Computed values

LAK on r2SCAN geometries gives an In atom (neighbours O at 2.00, 2.09, 2.10 and 2.11 Å; nearest metal Zn at 3.15 Å; 2.5 Å from the defect) at an O vacancy (charge +1; the missing O was bonded to 1 In, 1 Ga and 2 Zn; nearest metals Ga at 1.8 Å, Zn at 2.2 Å, In at 2.5 Å, Zn at 2.6 Å and Zn at 3.2 Å) in amorphous In-Ga-Zn oxide (In:Ga:Zn = 1:1:4) (remark: a learned potential made the glass; this form is never the stable one in HSE06) a net s spin on the atom (in its PAW sphere) of 0.000 electrons, a net p spin on the atom (in its PAW sphere) of -0.001 electrons and a net d spin on the atom (in its PAW sphere) of 0.002 electrons.
LAK on r2SCAN geometries gives an In atom (neighbours O at 2.08, 2.13 and 2.13 Å; nearest metal Zn at 2.78 Å; 2.13 Å from the defect) with the most spin in its sphere at an O vacancy holding one H (charge 0; as H on metal; the missing O was bonded to 2 In and 2 Zn; nearest metals Zn at 2.0 Å, In at 2.1 Å, In at 2.4 Å, Zn at 3.0 Å and Zn at 3.1 Å) in amorphous InZnO_x (In/Zn = 1/3) (remark: a learned potential made the glass; this form is never the stable one in HSE06) a net s spin on the atom (in its PAW sphere) of 0.152 electrons, a net p spin on the atom (in its PAW sphere) of 0.108 electrons and a net d spin on the atom (in its PAW sphere) of -0.008 electrons.
r2SCAN meta-GGA gives an O atom (neighbours Zn at 1.95 Å (which has 4 O), Ga at 2.03 Å (5 O), In at 2.15 Å (3 O), In at 2.15 Å (6 O); 3.32 Å from the defect) at an O vacancy (charge +1; the missing O was bonded to 1 In, 1 Ga and 2 Zn; nearest metals In at 1.7 Å, Ga at 2.0 Å, Zn at 2.3 Å, Zn at 2.6 Å and Ga at 3.5 Å) in a-InGaZnO4 cooled at a rate of 3 × 10¹² K/s (remark: a learned potential made the glass; this form is never the stable one in HSE06) a net s spin on the atom (in its PAW sphere) of 0.002 electrons and a net p spin on the atom (in its PAW sphere) of 0.044 electrons.
r2SCAN meta-GGA predicts that an In atom (neighbours O at 2.16, 2.21, 2.22, 2.24, 2.25 and 2.29 Å; nearest metal Ga at 3.13 Å; 4.91 Å from the defect) at an O vacancy (charge +1; the missing O was bonded to 1 In, 1 Ga and 1 Zn; nearest metals Zn at 1.7 Å, Ga at 2.0 Å, In at 2.2 Å, Ga at 2.8 Å and Zn at 3.5 Å) in amorphous indium gallium zinc oxide with an atomic ratio of In:Ga:Zn = 2:1:1 (remark: a learned potential made the glass; it may ionize in a larger cell; this form is never the stable one in HSE06) has a net s spin on the atom (in its PAW sphere) of 0.002 electrons, a net p spin on the atom (in its PAW sphere) of 0.001 electrons and a net d spin on the atom (in its PAW sphere) of 0.001 electrons.
HSE06 on r2SCAN geometries gives an H atom (neighbours Zn at 1.74 Å (which has 4 O), Zn at 1.95 Å (4 O); nearest O at 2.37 and 2.44 Å) with the most spin in its sphere at interstitial H (charge 0; as H on metal; nearest metals Zn at 1.7 Å, Zn at 2.0 Å, In at 3.1 Å, Ga at 3.1 Å and Zn at 3.3 Å) in amorphous indium gallium zinc oxide with an atomic ratio of In:Ga:Zn = 2:1:2 (remark: a learned potential made the glass; the structure isn't a minimum in HSE06; this form is never the stable one in HSE06) a net s spin on the atom (in its PAW sphere) of 0.222 electrons.
LAK on r2SCAN geometries predicts that an In atom (neighbours O at 2.12, 2.14, 2.15 and 2.19 Å; nearest metal Zn at 3.10 Å; 2.06 Å from the defect) with the most spin in its sphere at an O vacancy (charge +1; the missing O was bonded to 3 In; nearest metals In at 2.1 Å, In at 2.2 Å, In at 2.3 Å, Ga at 3.0 Å and Ga at 3.4 Å) in amorphous In-Ga-Zn oxide (In:Ga:Zn = 3:2:1) (remark: a learned potential made the glass; it may ionize in a larger cell; this form is never the stable one in HSE06) has a net s spin on the atom (in its PAW sphere) of 0.085 electrons, a net p spin on the atom (in its PAW sphere) of 0.066 electrons and a net d spin on the atom (in its PAW sphere) of 0.007 electrons.
HSE06 on r2SCAN geometries gives a Zn atom (neighbours O at 1.90, 1.98 and 2.00 Å; nearest metal Zn at 2.80 Å; 1.91 Å from the defect) at an O vacancy (charge +1; the missing O was bonded to 1 In and 2 Zn; nearest metals Zn at 1.7 Å, Zn at 1.9 Å, In at 2.4 Å, In at 3.4 Å and Zn at 3.6 Å) in amorphous In-Zn oxide (In:Zn = 1:1) (remark: a learned potential made the glass; it may ionize in a larger cell; this form is never the stable one in HSE06) a net s spin on the atom (in its PAW sphere) of 0.042 electrons, a net p spin on the atom (in its PAW sphere) of 0.047 electrons and a net d spin on the atom (in its PAW sphere) of 0.007 electrons.
r2SCAN meta-GGA gives a Ga atom (neighbours O at 1.90, 1.90, 1.94, 1.95 and 2.00 Å; nearest metal Ga at 2.98 Å; 4.97 Å from the defect) at an O vacancy (charge +1; the missing O was bonded to 1 Ga and 2 Zn; nearest metals Ga at 1.9 Å, Zn at 2.3 Å, Zn at 2.5 Å, Ga at 3.3 Å and Ga at 3.5 Å) in amorphous GaZnO_x (Ga/Zn = 5/1) (remark: a learned potential made the glass; this form is never the stable one in HSE06) a net s spin on the atom (in its PAW sphere) of 0.004 electrons, a net p spin on the atom (in its PAW sphere) of 0.003 electrons and a net d spin on the atom (in its PAW sphere) of 0.001 electrons.
HSE06 on r2SCAN geometries predicts that a Zn atom (neighbours O at 1.87, 1.99, 2.02 and 2.03 Å; nearest metal Zn at 2.95 Å; 4.84 Å from the defect) at an O vacancy holding one H (charge 0; as H on metal; the missing O was bonded to 2 Ga and 1 Zn; nearest metals In at 1.9 Å, Zn at 2.2 Å, Ga at 2.7 Å, In at 3.0 Å and Ga at 3.1 Å) in amorphous indium gallium zinc oxide with an atomic ratio of In:Ga:Zn = 1:1:2 (remark: a learned potential made the glass; it may ionize in a larger cell; this form is never the stable one in HSE06) has a net s spin on the atom (in its PAW sphere) of 0.004 electrons, a net p spin on the atom (in its PAW sphere) of 0.004 electrons and a net d spin on the atom (in its PAW sphere) of 0.002 electrons.
HSE06 on r2SCAN geometries predicts that an O atom (neighbours Ga at 1.82 Å (which has 4 O), Ga at 1.90 Å (3 O), Ga at 1.90 Å (4 O); 2.93 Å from the defect) at an O vacancy holding one H (charge 0; as H on metal; the missing O was bonded to 3 Ga; nearest metals Ga at 1.6 Å, Ga at 1.9 Å, Ga at 2.1 Å, Ga at 3.6 Å and Ga at 3.6 Å) in amorphous GaZnO_x (Ga/Zn = 2/1) (remark: a learned potential made the glass; this form is never the stable one in HSE06) has a net s spin on the atom (in its PAW sphere) of 0.010 electrons and a net p spin on the atom (in its PAW sphere) of 0.074 electrons.
LAK on r2SCAN geometries gives an H atom (neighbours Ga at 1.75 Å (which has 4 O); nearest O at 2.03 and 2.21 Å) at interstitial H (charge 0; as H on metal; nearest metals Ga at 1.8 Å, Ga at 2.2 Å, Ga at 2.6 Å, Ga at 2.8 Å and Ga at 3.4 Å) in amorphous Ga2O3 (remark: a learned potential made the glass; this form is never the stable one in HSE06) a net s spin on the atom (in its PAW sphere) of 0.245 electrons.
HSE06 on r2SCAN geometries gives an In atom (neighbours O at 2.13, 2.17, 2.18 and 2.18 Å; nearest metal Zn at 3.11 Å; 2.03 Å from the defect) with the most spin in its sphere at an O vacancy holding one H (charge 0; as H on metal; the missing O was bonded to 2 In and 1 Zn; nearest metals In at 2.0 Å, In at 2.0 Å, Zn at 3.0 Å, Zn at 3.3 Å and In at 3.7 Å) in amorphous InZnO_x (In/Zn = 2/1) (remark: a learned potential made the glass; it may ionize in a larger cell; this form is never the stable one in HSE06) a net s spin on the atom (in its PAW sphere) of 0.165 electrons, a net p spin on the atom (in its PAW sphere) of 0.088 electrons and a net d spin on the atom (in its PAW sphere) of 0.005 electrons.
LAK on r2SCAN geometries predicts that an In atom (neighbours O at 2.05, 2.10, 2.13, 2.15 and 2.27 Å; nearest metal In at 3.15 Å; 4.4 Å from the defect) at an O vacancy (charge +1; the missing O was bonded to 3 In; nearest metals In at 1.9 Å, In at 2.0 Å, In at 2.9 Å, In at 3.6 Å and In at 3.7 Å) in amorphous In2O3 (remark: a learned potential made the glass; it may ionize in a larger cell; this form is never the stable one in HSE06) has a net s spin on the atom (in its PAW sphere) of 0.004 electrons, a net p spin on the atom (in its PAW sphere) of 0.003 electrons and a net d spin on the atom (in its PAW sphere) of 0.001 electrons.
LAK on r2SCAN geometries predicts that a Ga atom (neighbours O at 1.87, 1.89 and 1.89 Å; nearest metal Zn at 3.07 Å; 1.91 Å from the defect) with the most spin in its sphere at an O vacancy holding one H (charge 0; as H on metal; the missing O was bonded to 2 Ga and 1 Zn; nearest metals Ga at 1.9 Å, Ga at 1.9 Å, Zn at 2.0 Å, Ga at 3.6 Å and Ga at 3.6 Å) in amorphous GaZnO_x (Ga/Zn = 1/1) (remark: a learned potential made the glass; it may ionize in a larger cell; this form is never the stable one in HSE06) has a net s spin on the atom (in its PAW sphere) of 0.182 electrons, a net p spin on the atom (in its PAW sphere) of 0.109 electrons and a net d spin on the atom (in its PAW sphere) of -0.001 electrons.
HSE06 on r2SCAN geometries gives an In atom (neighbours O at 2.06, 2.06, 2.12, 2.19 and 2.34 Å; nearest metal Ga at 2.93 Å; 2.27 Å from the defect) at an O vacancy (charge +1; the missing O was bonded to 2 In, 1 Ga and 1 Zn; nearest metals Ga at 1.8 Å, In at 2.3 Å, In at 2.4 Å, Zn at 2.5 Å and Ga at 3.2 Å) in amorphous indium gallium zinc oxide with an atomic ratio of In:Ga:Zn = 2:1:3 (remark: a learned potential made the glass; it may ionize in a larger cell; this form is never the stable one in HSE06) a net s spin on the atom (in its PAW sphere) of 0.015 electrons, a net p spin on the atom (in its PAW sphere) of 0.010 electrons and a net d spin on the atom (in its PAW sphere) of 0.005 electrons.
LAK on r2SCAN geometries gives an In atom (neighbours O at 2.11, 2.20, 2.20, 2.23, 2.24 and 2.33 Å; nearest metal Ga at 3.26 Å; 4.68 Å from the defect) at an O vacancy (charge +1; the missing O was bonded to 1 In, 2 Ga and 1 Zn; nearest metals In at 2.1 Å, Ga at 2.4 Å, Zn at 2.6 Å, Ga at 2.8 Å and Zn at 3.2 Å) in amorphous indium gallium zinc oxide with an atomic ratio of In:Ga:Zn = 1:4:1 (remark: a learned potential made the glass; this form is never the stable one in HSE06) a net s spin on the atom (in its PAW sphere) of 0.003 electrons, a net p spin on the atom (in its PAW sphere) of -0.001 electrons and a net d spin on the atom (in its PAW sphere) of 0.000 electrons.
r2SCAN meta-GGA gives a Zn atom (neighbours O at 1.92, 1.97 and 1.98 Å; nearest metal Zn at 2.99 Å; 1.75 Å from the defect) at an O vacancy (charge +1; the missing O was bonded to 1 Ga and 2 Zn; nearest metals Zn at 1.8 Å, Ga at 1.8 Å, Ga at 2.8 Å, Zn at 2.9 Å and Zn at 3.4 Å) in amorphous indium gallium zinc oxide with an atomic ratio of In:Ga:Zn = 1:3:6 (remark: a learned potential made the glass; it may ionize in a larger cell; this form is never the stable one in HSE06) a net s spin on the atom (in its PAW sphere) of 0.054 electrons, a net p spin on the atom (in its PAW sphere) of 0.045 electrons and a net d spin on the atom (in its PAW sphere) of 0.001 electrons.
LAK on r2SCAN geometries gives an O atom (neighbours Ga at 1.85 Å (which has 3 O), Zn at 1.97 Å (4 O), Zn at 2.03 Å (4 O), Zn at 2.20 Å (5 O); 2.97 Å from the defect) at an O vacancy (charge +1; the missing O was bonded to 1 Ga and 3 Zn; nearest metals Ga at 1.5 Å, Zn at 1.9 Å, Zn at 2.2 Å, Zn at 2.3 Å and Zn at 3.4 Å) in amorphous GaZnO_x (Ga/Zn = 1/5) (remark: a learned potential made the glass; this form is never the stable one in HSE06) a net s spin on the atom (in its PAW sphere) of 0.003 electrons and a net p spin on the atom (in its PAW sphere) of 0.073 electrons.
r2SCAN meta-GGA predicts that an O atom (neighbours Ga at 1.86 Å (which has 4 O), Ga at 1.91 Å (3 O), In at 2.09 Å (6 O); 3.94 Å from the defect) at an O vacancy holding one H (charge 0; as H on metal; the missing O was bonded to 1 In, 1 Ga and 1 Zn; nearest metals In at 1.9 Å, Zn at 2.1 Å, Ga at 2.3 Å, In at 3.3 Å and In at 3.4 Å) in amorphous indium gallium zinc oxide with an atomic ratio of In:Ga:Zn = 2:3:1 (remark: a learned potential made the glass; it may ionize in a larger cell; this form is never the stable one in HSE06) has a net s spin on the atom (in its PAW sphere) of 0.006 electrons and a net p spin on the atom (in its PAW sphere) of 0.041 electrons.
LAK on r2SCAN geometries gives an O atom (neighbours Zn at 1.87 Å (which has 3 O), Zn at 1.93 Å (3 O), Zn at 2.00 Å (4 O); 3.11 Å from the defect) at an O vacancy (charge +1; the missing O was bonded to 4 Zn; nearest metals Zn at 1.9 Å, Zn at 1.9 Å, Zn at 2.0 Å, Zn at 2.1 Å and Zn at 3.5 Å) in amorphous InZnO_x (In/Zn = 1/5) (remark: a learned potential made the glass; it may ionize in a larger cell; this form is never the stable one in HSE06) a net s spin on the atom (in its PAW sphere) of 0.007 electrons and a net p spin on the atom (in its PAW sphere) of 0.056 electrons.
LAK on r2SCAN geometries gives an In atom (neighbours O at 2.06, 2.07, 2.12, 2.12 and 2.40 Å; nearest metal Ga at 3.17 Å; 3.98 Å from the defect) at an O vacancy holding one H (charge 0; as H on metal; the missing O was bonded to 3 In and 1 Ga; nearest metals Ga at 1.6 Å, In at 2.3 Å, In at 2.5 Å, In at 3.6 Å and Ga at 3.8 Å) in amorphous indium gallium zinc oxide with an atomic ratio of In:Ga:Zn = 3:1:1 (remark: a learned potential made the glass; it may ionize in a larger cell; this form is never the stable one in HSE06) a net s spin on the atom (in its PAW sphere) of 0.004 electrons, a net p spin on the atom (in its PAW sphere) of 0.002 electrons and a net d spin on the atom (in its PAW sphere) of 0.000 electrons.
LAK on r2SCAN geometries predicts that an In atom (neighbours O at 2.09, 2.13, 2.16, 2.20 and 2.21 Å; nearest metal Zn at 3.14 Å; 2.42 Å from the defect) at an O vacancy (charge +1; the missing O was bonded to 3 In and 2 Zn; nearest metals Zn at 1.8 Å, In at 2.2 Å, In at 2.4 Å, Zn at 2.5 Å and In at 2.7 Å) in amorphous InZnO_x (In/Zn = 1/2) (remark: a learned potential made the glass; it may ionize in a larger cell; this form is never the stable one in HSE06) has a net s spin on the atom (in its PAW sphere) of 0.001 electrons, a net p spin on the atom (in its PAW sphere) of -0.001 electrons and a net d spin on the atom (in its PAW sphere) of 0.002 electrons.
HSE06 on r2SCAN geometries predicts that an In atom (neighbours O at 2.03, 2.07, 2.17, 2.23 and 2.25 Å; nearest metal In at 3.01 Å; 2.63 Å from the defect) at an O vacancy (charge +1; the missing O was bonded to 4 In; nearest metals In at 2.0 Å, In at 2.4 Å, In at 2.6 Å, In at 2.6 Å and Zn at 3.3 Å) in amorphous indium gallium zinc oxide with an atomic ratio of In:Ga:Zn = 5:1:3 (remark: a learned potential made the glass; it may ionize in a larger cell) has a net s spin on the atom (in its PAW sphere) of 0.004 electrons, a net p spin on the atom (in its PAW sphere) of 0.005 electrons and a net d spin on the atom (in its PAW sphere) of 0.005 electrons.
r2SCAN meta-GGA predicts that an In atom (neighbours O at 2.00, 2.06, 2.09 and 2.13 Å; nearest metal Zn at 3.06 Å; 2.46 Å from the defect) at an O vacancy (charge +1; the missing O was bonded to 3 In and 1 Zn; nearest metals Zn at 1.8 Å, In at 2.3 Å, In at 2.5 Å, In at 2.8 Å and In at 2.9 Å) in amorphous indium gallium zinc oxide with an atomic ratio of In:Ga:Zn = 5:1:6 (remark: a learned potential made the glass; it may ionize in a larger cell; this form is never the stable one in HSE06) has a net s spin on the atom (in its PAW sphere) of 0.004 electrons, a net p spin on the atom (in its PAW sphere) of 0.003 electrons and a net d spin on the atom (in its PAW sphere) of 0.002 electrons.